[r2SCAN+U] Li3MnScTiO6 [C2, monoclinic] (remark: the magnetic order is undecided): maximum local magnetic moment = 4.21 μB, Js = 0.00 T, energetic preference for ferromagnetism over the lowest-lying alternative ordering = 0.0 meV per magnetic atom
[r²SCAN] Nb2S3 [Pc, monoclinic]: maximum local magnetic moment = 0.55 μB, Js = 0.00 T, Fermi-level spin polarization magnitude = 0.00 %, energetic preference for ferromagnetism over the lowest-lying alternative ordering = -13 meV per magnetic atom
[r²SCAN] NiPt4 [R-3m] (remark: the magnetic order is undecided): maximum local magnetic moment = 1.12 μB, Js = 0.00 T, Fermi-level spin polarization magnitude = 0.00 %, energetic preference for ferromagnetism over the lowest-lying alternative ordering = -1 meV per magnetic atom
[r2SCAN+D4] Ge16PF31 [P1, triclinic] (remark: the magnetic order is undecided): maximum local magnetic moment = 0.64 μB, Js = 0.03 T, energetic preference for ferromagnetism over the lowest-lying alternative ordering = 0.0 meV per magnetic atom